Relaxed structures from a DFT study of interstitial H at the Al core of the 90° Shockley partial in AlAs (F-43m)

They can include metastable forms and reference structures, such as a clean host or a free molecule. Learned potentials proposed many of the starting structures, and made any amorphous part.

The defect in the dipole's cell (Al288As288H, charge -1), relaxed in r2SCAN:
577
Lattice="19.6482 -19.728 0.0167 22.0094 19.728 -0.0284 0 0 16.0645" pbc="T T T"
As 20.445 -16.859 0.012
Al 22.734 -16.027 0.016
As 15.68 -13.562 0.021
Al 18.001 -12.739 0.018
As 10.993 -10.276 0.027
As 17.977 -10.274 0.014
Al 20.298 -9.451 0.009
Al 13.324 -9.431 0.007
As 20.337 -6.989 0.009
Al 29.489 -6.266 0.015
Al 15.721 -6.157 0.01
Al 22.657 -6.158 0.002
Al 8.616 -6.142 0.021
As 29.516 -3.849 0.004
As 8.536 -3.677 0.021
As 15.86 -3.705 0.011
As 22.791 -3.698 -0.002
As 36.228 -3.724 0.047
Al 3.823 -2.875 0.016
Al 18.219 -2.871 0.004
As 3.508 -0.416 0.031
As 18.601 -0.431 0.004
As 38.188 -0.418 0
As 35.469 2.831 0.024
As 7.631 2.918 0.005
As 21.202 2.874 -0.007
Al 16.676 3.743 -0.003
Al 23.54 3.703 -0.01
Al 37.782 3.695 0.005
Al 9.874 3.841 0.008
As 30.667 6.085 0.026
As 16.752 6.191 0.005
As 23.642 6.166 -0.004
Al 12.173 7.015 -0.007
Al 19.048 7.005 -0.001
Al 25.978 6.971 -0.001
Al 32.996 6.954 0.014
As 12.157 9.446 -0.009
As 26.005 9.441 -0.002
As 19.064 9.46 0.004
Al 14.458 10.254 0.023
Al 21.367 10.285 -0.004
Al 28.333 10.263 0.01
As 21.323 12.745 -0.005
As 28.305 12.735 -0.003
Al 16.692 13.555 0.016
Al 23.631 13.564 -0.009
As 23.522 16.026 -0.019
Al 18.848 16.857 0
Al 31.769 -2.952 0.111
As 31.461 -0.585 0.1
Al 35.807 0.353 0.105
Al 7.958 0.474 0.069
Al 13.88 0.599 0.115
Al 30.67 3.581 0.066
As 14.416 12.695 0.055
Al 11.676 0.589 1.496
As 12.277 -3.586 1.891
Al 24.386 0.413 1.929
As 16.984 -16.848 2.027
Al 19.287 -16.021 2.023
As 19.178 -13.562 2.02
As 26.067 -13.512 1.998
Al 14.477 -12.765 2.031
Al 21.483 -12.738 2.016
As 14.477 -10.278 2.022
As 21.449 -10.281 2.014
As 28.336 -10.25 2.004
Al 16.813 -9.451 2.025
Al 30.659 -9.5 2.013
Al 9.831 -9.414 2.037
Al 23.753 -9.449 2.011
As 30.645 -7.076 2.007
As 16.857 -6.983 2.031
As 23.778 -6.996 2.01
As 9.846 -6.915 2.027
Al 19.194 -6.16 2.019
Al 26.086 -6.182 2.003
Al 12.197 -6.071 1.969
As 5.039 -3.678 2.031
As 19.331 -3.699 2.025
As 26.176 -3.729 1.999
Al 21.673 -2.86 2.004
Al 28.483 -2.924 1.998
Al 14.721 -2.796 1.992
As 28.827 -0.483 2.013
As 15.235 -0.395 2.004
As 22.025 -0.412 1.995
Al 17.523 0.4 2.026
Al 39.345 0.421 1.98
As 4.224 2.869 2.006
As 10.974 2.937 1.961
As 17.765 2.864 2.004
As 24.706 2.868 1.988
Al 27.087 3.648 1.984
Al 34.218 3.561 2.042
Al 20.07 3.703 2.003
Al 6.473 3.775 1.991
Al 13.246 3.794 1.98
As 27.152 6.129 1.999
As 34.159 6.073 2.015
As 13.302 6.231 2.009
As 20.179 6.165 2.005
Al 29.501 6.933 2.035
Al 8.709 7.05 1.984
Al 15.609 7 2.011
Al 22.492 6.995 2.003
As 15.612 9.444 2.021
As 29.52 9.43 2.017
As 22.523 9.459 2.004
Al 17.905 10.273 2.009
Al 24.842 10.281 2.004
As 17.86 12.725 2.01
As 24.812 12.748 2.002
Al 20.151 13.558 2.002
Al 27.133 13.581 2.006
As 20.037 16.013 1.991
Al 22.323 16.847 1.987
As 22.032 19.305 1.965
Al 32.915 -6.204 2.078
As 32.867 -3.763 2.141
Al 7.362 -2.8 2.057
Al 35.105 -2.806 2.056
As 34.583 -0.431 2.053
Al 4.649 0.427 2.053
As 31.808 2.736 2.113
As 7.024 -0.345 2.159
Al 31.243 0.303 2.292
As 11.827 -0.407 3.766
Al 27.677 0.398 3.921
Al 35.913 0.381 3.877
As 20.441 -16.855 4.033
Al 22.733 -16.022 4.031
As 15.691 -13.557 4.033
As 22.63 -13.566 4.025
Al 18.01 -12.737 4.028
Al 24.922 -12.73 4.019
As 10.993 -10.285 4.038
As 17.984 -10.275 4.028
As 24.884 -10.283 4.018
Al 20.302 -9.453 4.023
Al 27.185 -9.472 4.012
Al 13.316 -9.409 4.023
As 20.34 -6.994 4.023
As 27.183 -7.042 4.012
As 13.338 -6.916 4.009
Al 29.502 -6.324 4.012
Al 22.655 -6.161 4.017
Al 15.697 -6.121 4.033
Al 8.683 -6.021 4.034
As 29.496 -3.916 3.986
As 15.8 -3.653 4.043
As 22.778 -3.704 4.016
As 36.275 -3.737 4.019
As 8.716 -3.499 4.036
Al 3.789 -2.882 4.025
Al 25.098 -2.879 4.003
Al 11.204 -2.774 3.951
Al 18.184 -2.85 4.027
As 3.445 -0.428 4.001
As 25.37 -0.425 3.996
As 38.27 -0.416 3.998
Al 1.124 0.419 4.001
Al 14.133 0.385 4.035
Al 20.906 0.421 4.023
As 28.219 2.825 4.026
As 35.497 2.843 4.031
As 14.333 2.862 3.974
As 21.208 2.875 4.008
As 7.573 3.018 4.002
Al 16.63 3.691 4.004
Al 23.544 3.703 3.994
Al 37.802 3.705 4.006
Al 9.868 3.813 3.968
As 16.725 6.151 4.016
As 23.651 6.17 4.005
As 9.862 6.252 3.972
Al 32.995 6.945 4.019
Al 12.166 7.028 4.01
Al 19.029 6.979 4.011
Al 25.986 6.986 4
As 19.051 9.437 4.012
As 12.157 9.46 4.014
As 26.025 9.464 4.007
Al 14.463 10.249 4.026
Al 21.355 10.269 4.012
Al 28.357 10.303 4.014
As 14.435 12.687 4.041
As 21.312 12.729 4.009
As 28.362 12.795 4.007
Al 16.713 13.543 4.018
Al 23.617 13.551 4.006
As 23.499 16.01 3.998
Al 18.887 16.855 4.003
As 18.561 -0.408 4.079
Al 30.65 3.572 4.103
As 30.659 6.075 4.064
Al 31.719 -3.033 4.188
Al 8.066 0.619 4.25
As 31.253 -0.622 4.709
Al 10.372 0.616 5.409
As 28.935 -0.61 5.757
As 34.913 -0.456 5.937
As 10.986 2.95 5.943
As 16.974 -16.847 6.05
Al 19.281 -16.021 6.044
As 19.173 -13.562 6.04
As 26.066 -13.516 6.038
Al 14.515 -12.724 6.039
Al 21.48 -12.738 6.034
As 21.448 -10.281 6.032
As 28.34 -10.258 6.017
As 14.491 -10.248 6.032
Al 23.753 -9.451 6.025
Al 30.655 -9.488 6.038
Al 9.83 -9.417 6.041
Al 16.825 -9.439 6.033
As 30.649 -7.056 6.039
As 16.864 -6.976 6.029
As 23.779 -6.999 6.025
As 9.842 -6.92 6.037
Al 19.199 -6.158 6.03
Al 26.09 -6.197 6.021
Al 12.189 -6.069 6.036
As 5.007 -3.713 6.023
As 19.33 -3.7 6.027
As 26.173 -3.749 6.014
As 12.249 -3.58 6.046
Al 28.491 -3.022 5.981
Al 21.669 -2.864 6.023
Al 35.15 -2.92 6.027
Al 7.316 -2.822 6.018
As 6.741 -0.42 6.048
As 22.001 -0.414 6.035
Al 4.472 0.417 6.041
Al 24.321 0.44 6.007
Al 39.368 0.429 5.996
As 4.217 2.876 6.026
As 17.745 2.867 6.022
As 24.675 2.888 6.016
Al 13.28 3.732 5.987
Al 20.063 3.695 6.015
Al 27.04 3.699 5.999
Al 34.306 3.683 6.043
Al 6.482 3.767 6.02
As 13.297 6.182 6.003
As 20.172 6.159 6.02
As 27.134 6.165 6.02
As 34.204 6.155 6.03
Al 8.715 7.032 5.982
Al 15.599 6.986 6.021
Al 22.488 6.985 6.013
Al 29.484 6.963 6.041
As 15.606 9.434 6.031
As 22.517 9.448 6.018
As 29.513 9.449 6.027
Al 17.906 10.253 6.02
Al 24.836 10.265 6.015
As 17.867 12.702 6.015
As 24.798 12.729 6.013
Al 20.155 13.549 6.019
Al 27.117 13.555 6.007
As 20.044 16.007 6.012
Al 22.328 16.846 6.01
As 22.053 19.309 6
Al 32.952 -6.276 6.08
As 32.925 -3.843 6.134
Al 14.666 -2.793 6.071
Al 17.379 0.419 6.082
As 31.971 2.815 6.137
As 14.994 -0.348 6.202
Al 32.665 0.43 6.403
As 10.216 -0.398 7.706
As 25.548 -0.412 7.935
Al 27.94 0.416 7.858
Al 35.978 0.387 7.938
Al 9.887 3.802 7.936
Al 22.729 -16.016 8.041
As 22.636 -13.558 8.043
Al 18.007 -12.736 8.048
Al 24.923 -12.697 8.033
As 17.98 -10.272 8.043
As 24.901 -10.25 8.035
Al 13.322 -9.424 8.044
Al 20.301 -9.449 8.04
Al 27.21 -9.442 8.024
As 20.342 -6.988 8.038
As 27.232 -6.993 8.029
As 13.36 -6.944 8.03
Al 22.661 -6.157 8.032
Al 29.546 -6.208 8.04
Al 8.611 -6.144 8.045
Al 15.714 -6.148 8.041
As 36.282 -3.789 8.027
As 8.522 -3.682 8.034
As 15.843 -3.69 8.039
As 22.794 -3.695 8.026
As 29.614 -3.749 8.027
Al 3.806 -2.891 8.04
Al 18.205 -2.868 8.04
Al 25.12 -2.857 8.01
Al 10.84 -2.785 7.954
As 38.294 -0.432 8.015
Al 7.931 0.425 7.977
Al 20.878 0.426 8.029
As 7.639 2.888 7.994
As 21.187 2.878 8.033
As 28.25 2.859 7.982
As 14.404 3.006 8.027
Al 23.525 3.71 8.024
Al 37.804 3.706 8.036
Al 16.69 3.758 8.033
As 9.856 6.234 7.982
As 16.751 6.202 8.034
As 23.634 6.17 8.03
Al 12.171 6.994 8.009
Al 19.05 7.006 8.031
Al 25.969 6.978 8.032
Al 32.995 6.962 8.035
As 12.159 9.428 8.016
As 25.999 9.444 8.031
As 19.06 9.458 8.035
Al 14.463 10.226 8.046
Al 21.364 10.276 8.029
Al 28.328 10.263 8.036
As 21.318 12.734 8.03
As 28.298 12.732 8.024
Al 16.722 13.495 8.027
Al 23.625 13.55 8.024
As 23.509 16.01 8.022
Al 18.889 16.83 8.023
As 20.441 -16.854 8.055
As 15.683 -13.556 8.053
As 10.991 -10.271 8.056
As 3.431 -0.439 8.072
As 18.55 -0.423 8.053
Al 1.108 0.417 8.062
As 35.488 2.83 8.055
Al 30.654 3.623 8.084
As 30.657 6.111 8.05
As 14.434 12.666 8.078
Al 31.938 -3.019 8.202
Al 13.967 0.61 8.3
As 32.504 -0.614 8.692
Al 11.629 0.646 9.408
As 34.765 -0.61 9.825
As 12.242 -3.538 9.932
As 28.823 -0.471 9.912
As 10.987 2.976 9.928
As 26.072 -13.531 10.028
Al 21.483 -12.733 10.049
As 21.453 -10.276 10.046
As 28.336 -10.268 10.029
Al 30.654 -9.514 10.033
Al 23.758 -9.443 10.043
As 30.642 -7.088 10.035
As 23.789 -6.989 10.039
Al 19.196 -6.164 10.047
Al 26.1 -6.175 10.032
Al 12.187 -6.042 10.007
As 19.335 -3.703 10.047
As 26.197 -3.717 10.019
Al 21.675 -2.86 10.031
Al 28.51 -2.929 10.024
Al 14.699 -2.821 10.031
As 6.937 -0.427 10.045
As 22.035 -0.412 10.01
Al 24.389 0.426 9.961
Al 39.332 0.428 10.041
As 4.232 2.872 10.032
As 24.701 2.877 10.017
Al 20.062 3.704 10.049
Al 27.076 3.666 10.022
Al 6.491 3.755 9.964
Al 13.263 3.811 10.017
As 27.147 6.141 10.033
As 34.152 6.079 10.039
As 13.303 6.241 10.039
As 20.171 6.166 10.044
Al 8.716 7.028 9.988
Al 15.613 6.998 10.047
Al 22.487 6.991 10.042
As 29.517 9.443 10.045
As 22.516 9.454 10.043
Al 17.908 10.264 10.048
Al 24.836 10.27 10.042
As 24.8 12.736 10.039
Al 20.152 13.548 10.041
Al 27.122 13.557 10.037
As 20.036 16.005 10.04
Al 22.321 16.842 10.029
As 22.01 19.3 10.037
As 16.987 -16.845 10.066
Al 19.292 -16.016 10.063
As 19.177 -13.558 10.056
Al 14.477 -12.765 10.061
As 14.475 -10.279 10.055
Al 16.813 -9.456 10.053
Al 9.832 -9.411 10.066
As 16.859 -6.988 10.053
As 9.845 -6.914 10.052
Al 32.938 -6.311 10.127
As 5.014 -3.704 10.061
Al 35.151 -3.04 10.052
Al 7.345 -2.885 10.077
As 15.204 -0.417 10.145
Al 4.559 0.422 10.05
Al 17.503 0.412 10.091
As 31.767 2.784 10.137
As 17.748 2.872 10.053
Al 34.2 3.575 10.053
Al 29.493 6.953 10.065
As 15.613 9.438 10.056
As 17.861 12.715 10.053
As 32.898 -3.886 10.236
Al 31.072 0.401 10.378
As 11.52 -0.291 11.799
Al 27.732 0.387 11.916
Al 9.916 3.808 11.945
Al 24.925 -12.737 12.046
As 24.886 -10.29 12.048
Al 27.188 -9.483 12.041
As 27.182 -7.049 12.041
As 13.337 -6.906 12.036
Al 29.499 -6.328 12.043
Al 22.657 -6.16 12.044
As 29.494 -3.915 12.015
As 22.785 -3.703 12.037
Al 25.106 -2.874 12.026
Al 11.164 -2.727 12.001
As 25.41 -0.421 12.004
As 38.123 -0.423 11.983
Al 20.944 0.419 12.049
Al 35.734 0.405 11.995
As 28.226 2.825 12.046
As 14.283 2.857 12.037
As 21.214 2.875 12.044
As 35.455 2.855 12.048
As 7.61 3.025 12.024
Al 23.551 3.7 12.037
Al 37.791 3.692 12.035
As 9.855 6.24 11.993
As 23.653 6.167 12.042
Al 12.162 7.032 12.037
Al 25.989 6.98 12.046
As 12.147 9.46 12.041
As 26.024 9.457 12.045
As 28.356 12.786 12.041
Al 23.615 13.549 12.045
As 23.496 16.011 12.041
Al 18.865 16.851 12.038
As 20.451 -16.855 12.069
Al 22.741 -16.018 12.061
As 15.678 -13.569 12.065
As 22.631 -13.567 12.057
Al 18.001 -12.744 12.062
As 10.993 -10.278 12.069
As 17.979 -10.282 12.058
Al 20.299 -9.456 12.054
Al 13.314 -9.402 12.055
As 20.341 -6.997 12.051
Al 8.681 -6.051 12.065
Al 15.704 -6.139 12.058
As 36.262 -3.756 12.102
As 15.815 -3.679 12.059
As 8.707 -3.533 12.059
Al 3.791 -2.892 12.064
Al 18.197 -2.861 12.054
As 3.455 -0.432 12.058
As 18.609 -0.422 12.09
Al 1.115 0.417 12.061
Al 13.995 0.378 12.126
Al 7.615 0.643 12.064
Al 30.636 3.624 12.144
Al 16.601 3.678 12.058
As 16.715 6.142 12.057
As 30.651 6.11 12.092
Al 19.02 6.976 12.053
Al 32.995 6.953 12.054
As 19.046 9.438 12.057
Al 14.465 10.219 12.071
Al 21.351 10.268 12.051
Al 28.355 10.295 12.052
As 14.439 12.648 12.107
As 21.308 12.73 12.053
Al 16.71 13.519 12.07
Al 31.717 -3.03 12.222
As 31.218 -0.617 12.615
As 28.908 -0.629 13.79
As 28.337 -10.273 14.049
Al 26.076 -6.205 14.05
As 26.15 -3.757 14.04
Al 28.471 -3.043 14.025
Al 7.353 -2.872 14.047
Al 24.378 0.423 14.049
Al 39.254 0.413 14.032
Al 11.269 0.722 14.036
As 24.694 2.877 14.049
As 10.921 3.109 14.015
Al 20.064 3.693 14.048
Al 13.257 3.794 14.045
As 13.298 6.232 14.039
Al 8.723 7.018 14.022
Al 22.49 6.984 14.05
As 24.806 12.735 14.048
Al 27.127 13.558 14.046
Al 22.314 16.856 14.047
As 21.987 19.313 14.029
As 16.958 -16.853 14.077
Al 19.272 -16.03 14.074
As 19.165 -13.57 14.072
As 26.073 -13.524 14.063
Al 14.513 -12.725 14.075
Al 21.473 -12.745 14.067
As 14.492 -10.25 14.058
As 21.44 -10.287 14.064
Al 23.745 -9.457 14.054
Al 30.649 -9.494 14.069
Al 9.834 -9.418 14.079
Al 16.826 -9.444 14.066
As 30.628 -7.068 14.074
As 16.869 -6.983 14.06
As 23.767 -7.006 14.054
As 9.847 -6.918 14.074
Al 32.925 -6.272 14.119
Al 19.203 -6.162 14.059
Al 12.193 -6.055 14.064
As 5.023 -3.702 14.061
As 19.342 -3.705 14.054
As 12.261 -3.553 14.067
Al 21.683 -2.865 14.051
Al 35.086 -2.914 14.097
Al 14.71 -2.819 14.094
As 34.82 -0.455 14.051
As 6.912 -0.412 14.094
As 22.047 -0.419 14.057
Al 4.551 0.425 14.059
Al 17.443 0.395 14.087
As 31.955 2.844 14.132
As 4.238 2.876 14.051
As 17.747 2.854 14.054
Al 27.062 3.67 14.052
Al 34.278 3.69 14.09
Al 6.496 3.765 14.086
As 27.145 6.145 14.057
As 20.173 6.157 14.054
As 34.203 6.162 14.062
Al 15.607 6.999 14.066
Al 29.489 6.961 14.093
As 15.611 9.441 14.082
As 22.52 9.449 14.053
As 29.516 9.449 14.066
Al 17.905 10.271 14.066
Al 24.841 10.267 14.052
As 17.858 12.724 14.079
Al 20.146 13.566 14.058
As 20.025 16.027 14.055
As 32.87 -3.848 14.181
As 15.098 -0.402 14.186
Al 32.548 0.434 14.347
H 12.789 0.777 14.585
As 10.196 -0.435 15.891
Al 28.043 0.346 15.947
As 13.366 -6.952 16.05
Al 10.87 -2.817 16.012
As 25.583 -0.42 15.995
As 28.274 2.815 16.029
As 14.384 3.004 16.046
As 9.854 6.266 16.046
As 22.633 -13.57 16.071
Al 24.917 -12.71 16.065
As 24.883 -10.269 16.062
Al 27.19 -9.471 16.057
As 27.184 -7.036 16.06
Al 25.117 -2.852 16.051
Al 1.14 0.415 16.06
Al 20.917 0.419 16.051
